First-principles data

We ran r²SCAN+rVV10//rev-vdW-DF2 on the dissociation of adsorbed H2O into adsorbed OH and H on Al/Ni-terminated NiAl(110) with 10.7 preadsorbed O atoms per nm² (0.94 nm² surface supercell) (remark: the same calculation in rev-vdW-DF2 missed its lab check on clean surfaces' barriers; the surface itself rearranges; the barrier may be too high, as the path starts above the reactants' lowest state) and found that its forward barrier Ea,fwd, referenced to the adsorbed reactant is 1.04 eV.
We ran transition-state theory on optB88-vdW//r²SCAN+rVV10 on the reaction Zr(NMe2)4 → Zr(NMe2)3* + NMe2* (Zr(NMe2)4 = tetrakis(dimethylamido)zirconium) on clean (0001) surface of cobalt (0.84 nm² supercell, gas pressure 10 Pa) (remark: r2SCAN+rVV10 missed its lab check on sticking probabilities; crowded by its periodic images; the product can fall back, so it assumes a further step that takes 1 s) and found that its log10 of the site-normalised net rate (s⁻¹) at 150 °C, parallel reactions not considered is -2.8, its log10 of the site-normalised net rate (s⁻¹) at 250 °C, parallel reactions not considered is -2.2, its log10 of the site-normalised net rate (s⁻¹) at 350 °C, parallel reactions not considered is -1.8 and its log10 of the site-normalised net rate (s⁻¹) at 450 °C, parallel reactions not considered is -2.9.
When gaseous Mn(EtCp) (name: (ethylcyclopentadienyl)manganese) is calculated with ωB97M-V without VV10//ωB97X-D3(BJ) (remark: not checked against measurements), the mean static electronic polarisability is 18.3 Å³.
When the reaction AlBr2* + F* → Al vacancy + AlFBr2(g) at a top Al atom (originally bonded to 5 F) on α-AlF3(01-12) at its fivefold-coordinated site (surface unit cell of 1.92 nm²) is calculated with r²SCAN+rVV10 (remark: not checked against measurements; a state may be metastable), the energy required for desorption of the etch product is 4.51 eV.
We ran HSE06 on r²SCAN geometries on an O atom (bonded to 2 In and 1 Zn; 3.11 Å from the defect) at interstitial H (charge +1; as a hydroxyl; nearest metals In at 2.5 Å, In at 2.7 Å, Zn at 2.7 Å, In at 2.9 Å and In at 3.1 Å) in a-InGaZnO (In:Ga:Zn = 10:1:1) (remark: such values missed their lab check; a learned potential made the glass) and found that its electric quadrupole coupling constant C_Q of the O-17 nucleus is 5.26 MHz.
We ran optB88-vdW//rev-vdW-DF2 on H loss from CH3CH2CHC* to give CH3CHCHC* and H* on Si-terminated C49-TiSi2(021) (a axis shortest, b axis longest) (remark: the same calculation in rev-vdW-DF2 missed its lab check) and found that its forward barrier Ea,fwd, referenced to the adsorbed reactant is 0.87 eV.
We ran rev-vdW-DF2 on CH2C(C)C(CH2)O adsorbed on the Ru(10-11) surface (remark: this method missed its lab check) and found that its energy of formation from CH4(g), H2O(g) and H2(g) is 3.91 eV.
When CrCl2(OH)2(H2O)2⁻ (aq) (geometry: octahedral, multiplicity: 4) is calculated with B3LYP-D4/C-PCM with no outer waters, the max. harmonic vib. freq. is 3813 cm^-1.
When the reactant complex of the gas-phase abstraction Ru(EtCp)2 + H → Ru(cyclo[C(CH2CH2)CHCHCHCH])(EtCp) + H2 (spin multiplicity 2) is calculated with ωB97X-D3(BJ), the entropy change from the isolated reactants at 298 K and 1 bar is -60.6 J/(mol K), the Hirshfeld fragment charge (first reactant) is -0.02 e and the integrated spin density on the atoms of reactant 1 is 0.03.
We ran r²SCAN on Cl at the Σ13 (510)[001] symmetric tilt grain boundary in fcc Cu (substituting on the most compressed Cu site, one solute atom per 0.98 nm²) (remark: this method missed its lab check) and found that its energy change on moving the solute from a substitutional site in bulk Cu to the segregation site is -0.38 eV.
When a 3C-SiC crystal (F-43m) with 3.0×10²¹ tellurium atoms per cubic centimeter incorporated on 6.25% of its carbon sites (periodic dopants in the neutral charge state, lattice vectors of the r2SCAN-relaxed undoped host, spin-orbit effects omitted) is calculated with HSE06 on r²SCAN geometries (remark: this method missed its lab check), the calculated change in the gap between the host-like VBM and CBM on doping is -0.696 eV.
We ran rev-vdW-DF2 on the elementary step CH2NH* + * → CHNH* + H* on Ni(111) (remark: this method missed its lab check) and found that its forward barrier Ea,fwd, referenced to the adsorbed reactant is 0.27 eV and its transition-state energy relative to the gas-phase reactant is -1.08 eV.
We ran transition-state theory on r²SCAN+rVV10 (no better than guessing on published processes) on the initial uptake of MoO2Cl2 after the inhibitor aniline (100 Pa; a layer with a one-molecule gap in each cell wherever it stays) on bare Mo(110) vs. a-InGaZnO4 (6.9 OH/nm²) (under 10 Pa of precursor) (remark: this method missed its lab check on sticking probabilities; first steps on ideal surfaces, not a film's selectivity; one patch of a glass that a learned potential made; the limits are for a further step that takes 1 s or no time; the slab has a lower form; this approach missed its lab check on selectivity; uptake on Mo(110) may be too high) and found that its lower bound on the base-10 logarithm of the uptake rate on Mo(110) relative to InGaZnO4 at 250 °C is 1.8 and its upper limit of log10 of the uptake rate on Mo(110) over that on InGaZnO4 at 250 °C is 10.1.
We ran GGA-PBEsol on the band of the bend of SiH bonded to two Cl and Si (the lower in wavenumber of 2 such; one mode per cell) at the reacting site after the step SiH2Cl2(g) → SiHCl2* + H* (at two bonded surface atoms (bare Si and bare Si)) on otherwise hydrogen-terminated Si(110) surface (1.3 nm² supercell) (remark: not checked against measurements; the product may have lower forms) and found that its IR intensity per cell from the dynamic dipole normal to the surface is 52 km/mol.
We ran ωB97M-V//PBE0-D3(BJ) on the gas-phase reaction Ta(CH2Ph)Cl4 → TaCl4 + CH2Ph and found that its bond dissociation enthalpy, ΔH_298 is 183.3 kJ mol⁻¹, its reaction Gibbs free energy at 298 K and 1 bar is 124 kJ mol⁻¹, its reaction Gibbs free energy at 500 K and 1 bar is 83 kJ mol⁻¹ and its reaction Gibbs free energy at 700 K and 1 bar is 42 kJ mol⁻¹.
We ran r²SCAN on an O atom (bonded to 1 In, 1 Ga and 1 Zn at 1.95 to 2.11 Å) in a-InGaZnO (In:Ga:Zn = 4:2:3) (non-defective cell, melt-quench realization 1) (remark: such values missed their lab check; a learned potential made the glass) and found that its electric quadrupole coupling constant C_Q of the O-17 nucleus is 4.29 MHz and its ηQ is 0.36.
When interstitial H next to interstitial O in 4H-SiC (P63mc) (4H polytype, charge -1, atom: C with 1 O at 1.41 Å and 3 Si at 1.85 to 1.86 Å, 1.4 Å from the defect) is calculated with HSE06 ΔSCF on r²SCAN geometries (remark: such values missed their lab check), the C 1s BE shift referenced to the same crystallographic site in the pristine host is 0.61 eV and the C 1s core-level shift with respect to the site-averaged pristine bulk value is 0.64 eV.
We ran GGA-PBEsol on Ti3B4 (Immm) (remark: not checked against measurements) and found that its Fermi surface area (both spin channels included) is 22.3 Å⁻², its mean Fermi velocity vF is 4.46 ×10⁵ m/s and its Fermi-level DOS per atom is 0.319 states/(eV atom).
When the solution-phase equilibrium C3H3N2⁻ + [Sn(H2O)5]²⁺ ⇌ [Sn(C3H4N2)(OH)(H2O)2]⁺ + 2 H2O (solvent: water) (ligand, in any protonation state: pyrazole) is calculated with ωB97M-V/SMD//B3LYP-D4 with 12 explicit outer waters plus a DLPNO-CCSD(T) correction found without them (remark: the same calculation in ωB97M-V/SMD missed its lab check; the method's mean absolute error on like measurements is 2.3 log units), the decadic logarithm of the complexation constant at 25 °C is 13.3.
When the reaction cyclo[CCHCHCH(O)CHCH]* + O* → cyclo[CCCHCH(O)CHCH]* + OH* on Mo(110) is calculated with RPBE//rev-vdW-DF2, the activation energy Ea (reference: reactants adsorbed separately) is 1.46 eV.
We ran PBE0-D3(BJ)/SMD//B3LYP-D4 on the aqueous Al(OH)2(H2O)-OAl(OH)2(H2O) + H2O2 reaction (Al–O cleaved, etchant O–O bond preserved, Al2O3 cluster model) (plus 3 explicit H2O, etchant conc. 1 M, route beginning with attachment of the incoming group to the metal) (remark: this method missed its lab check; the change with temperature is unreliable; the metal has fewer neighbors than in many solids, so may react far more easily than its film; the metal may hold too few waters; ωB97M-V's barriers on metals are below measured ones; forms with a further bridge, which can be much lower, were left out) and found that its log10(k_Eyring/s⁻¹) per bond at 80 °C with 1 mol/L etchant is 4.4.
We ran HISS on interstitial O in amorphous In-Ga-Zn oxide (In:Ga:Zn = 2:3:1) (at a site where it rests at charge 0 as a peroxide ion, with O bonded to Ga at 1.93 Å, In at 2.18 Å, In at 2.41 Å, and O bonded to Ga at 2.04 Å, Ga at 2.25 Å, Fermi level at the conduction band minimum, against ½O2) (remark: a learned potential made the glass; not checked against measurements, and a related check on crystals missed; a single hole may be bound too weakly; one site in one model) and found that its defect formation energy, q = -1 is -0.17 eV.
When the removal of one surface atom as TiCl4(g) on anatase TiO2(101), initially without adsorbates, modified by swapping 5.2 O per square nanometre for 2 Cl apiece (surface unit cell of 1.16 nm²) is calculated with r²SCAN+rVV10 (remark: not checked against measurements; an upper bound), the removal energy at the easiest site found, with any ligands taken from the surface is 2.00 eV.
When the tetragonal P42/nmc phase of Hf0.25Zr0.75O2 with 1.56% of the O sublattice left vacant without charge compensation (fully relaxed Zr24Hf8O63 supercell, one special quasi-random structure) is calculated with r²SCAN (remark: the same calculation in r2SCAN+rVV10 missed its lab check), the mean static dielectric constant at fixed strain is 64.3, the lowest principal static dielectric constant at constant strain is 18.0, the intermediate principal component of the static permittivity tensor (clamped) is 85.2 and the maximum principal static dielectric constant, strain-clamped is 89.7.